Q: What does PBEsol give for the Cu8Ge (100) surface (space group I4/mmm) (7.6 Å film)?
A: The surface energy γ is 1.72 J/m2.

Q: What does HSE06 give for the PbHgSr (11-20) surface (space group P6_3mc) (7.5 Å film) (remark: doubtful: it includes the strain energy of another functional's geometry)?
A: The surface energy γ is 0.58 J/m2.

Q: What does r2SCAN+SOC give for the Zn4Rh5Si (110) surface (space group P4/mmm) (8.3 Å film) (remark: doubtful: it includes the strain energy of another functional's geometry)?
A: The surface energy γ is 1.83 J/m2.

Task: estimate the BEEF-vdW result for the (010) surface of Pt5Al (space group Cmmm) (11.7 Å film).
Answer: surface energy γ 1.65 J/m2

Task: estimate the PET-OMat-S (machine-learned potential) result for the PdIr2Y4 (10-11) surface (space group R-3m) (8.2 Å film).
Answer: surface energy γ 1.08 J/m2

Q: What does r2SCAN give for the Co5Ge3 (10-11) surface (space group P6_3/mcm) (3.7 Å film)?
A: The surface energy γ is 1.25 J/m2.

Q: What does HSE06 give for the (110) surface of RhPd5 (space group P4/mmm) (7.7 Å film) (remark: doubtful: it includes the strain energy of another functional's geometry)?
A: The surface energy γ is 1.68 J/m2.

Q: What does HSE06 give for the Ga4Pd2RhBa (11-20) surface (space group R-3m) (4.2 Å film) (remark: doubtful: it includes the strain energy of another functional's geometry)?
A: The surface energy γ is 0.97 J/m2.

Task: estimate the MACE-MPA-0 (machine-learned potential) result for the Zn2Au2LaMg (10-10) surface (space group P-3m1) (11.6 Å film).
Answer: surface energy γ 1.01 J/m2

Task: estimate the optB88-vdW result for the Nb3TiC2As2 (11-20) surface (space group P3m1) (8.2 Å film) (remark: doubtful: it includes the strain energy of another functional's geometry).
Answer: surface energy γ 2.47 J/m2

Task: estimate the HSE06 result for the Pd3Mo (11-20) surface (space group R-3m) (6.9 Å film) (remark: doubtful: it includes the strain energy of another functional's geometry).
Answer: surface energy γ 1.86 J/m2

Q: What does r2SCAN give for the YBa2O3F (100) surface (space group P4/nmm) (10.8 Å film)?
A: The surface energy γ is 0.69 J/m2.

Q: What does CHGNet 0.3.0 (machine-learned potential) give for the Mn4TiZr (10-10) surface (space group P-3m1) (4.1 Å film)?
A: The surface energy γ is 2.00 J/m2.

Task: estimate the r2SCAN+SOC result for the Pd2Pt4V (110) surface (space group C2/m) (10.5 Å film) (remark: doubtful: it includes the strain energy of another functional's geometry).
Answer: surface energy γ 2.04 J/m2

Task: estimate the BLYP result for the (110) surface of Mg3BN3 (space group P4/mmm) (6.5 Å film) (remark: doubtful: it includes the strain energy of another functional's geometry).
Answer: surface energy γ 0.47 J/m2

Task: estimate the r2SCAN result for the HfNi2Ge2 (100) surface (space group P4/nmm) (7.5 Å film).
Answer: surface energy γ 1.67 J/m2

Q: What does PET-OMat-S (machine-learned potential) give for the Al2PSb (110) surface (space group I-42d) (4.1 Å film)?
A: The surface energy γ is 0.54 J/m2.

Task: estimate the PET-MAD-S 1.6 (machine-learned potential) result for the (100) surface of GaB2As2Sb (space group Imm2) (3.5 Å film).
Answer: surface energy γ 0.66 J/m2

Task: estimate the r2SCAN+SOC result for the BiIrTh (110) surface (space group F-43m) (9.6 Å film).
Answer: surface energy γ 1.08 J/m2

Q: What does HSE06 give for the BiMnCsCl6 (11-20) surface (space group P312) (10.2 Å film)?
A: The surface energy γ is 0.15 J/m2.

Q: What does PET-OMat-S (machine-learned potential) give for the (001) surface of TiCo (space group Cmcm) (4.0 Å film)?
A: The surface energy γ is 1.90 J/m2.

Task: estimate the r2SCAN+SOC result for the PbCs2F2Cl2 (100) surface (space group I4/mmm) (7.3 Å film) (remark: doubtful: it includes the strain energy of another functional's geometry).
Answer: surface energy γ 0.24 J/m2

Q: What does HSE06 give for the AlCu3 (11-20) surface (space group P3m1) (5.3 Å film) (remark: doubtful: it includes the strain energy of another functional's geometry)?
A: The surface energy γ is 1.38 J/m2.

Task: estimate the r2SCAN+SOC result for the Pt2NbMg (110) surface (space group P4/mmm) (10.1 Å film) (remark: doubtful: it includes the strain energy of another functional's geometry).
Answer: surface energy γ 2.05 J/m2

Task: estimate the PBEsol result for the Al3Ru6NbTi2 (10-10) surface (space group P-3m1) (3.7 Å film).
Answer: surface energy γ 2.91 J/m2

Q: What does SevenNet-0 (machine-learned potential) give for the TbNaS2 (11-20) surface (space group R-3m) (7.9 Å film)?
A: The surface energy γ is 0.82 J/m2.

Q: What does PBEsol give for the Ni2U (10-10) surface (space group P6_3/mmc) (12.6 Å film)?
A: The surface energy γ is 2.25 J/m2.

Task: estimate the PBEsol result for the (11-20) surface of CrCdO6I (space group P312) (5.1 Å film) (remark: not the ground state).
Answer: surface energy γ 0.19 J/m2

Q: What does r2SCAN+D3(BJ)-ATM give for the Zn2ZrSc (010) surface (space group Cmcm) (4.7 Å film)?
A: The surface energy γ is 1.66 J/m2.

Q: What does PET-OMat-S (machine-learned potential) give for the Ni3Pt3Ir (0001) surface (space group R-3) (8.6 Å film)?
A: The surface energy γ is 1.69 J/m2.

Task: estimate the PET-OMat-S (machine-learned potential) result for the ZrYP2 (10-10) surface (space group R-3m) (6.6 Å film).
Answer: surface energy γ 1.72 J/m2

Q: What does PET-OMat-S (machine-learned potential) give for the Ti3Zr2Ge4 (010) surface (space group P2_1/c) (10.3 Å film)?
A: The surface energy γ is 1.93 J/m2.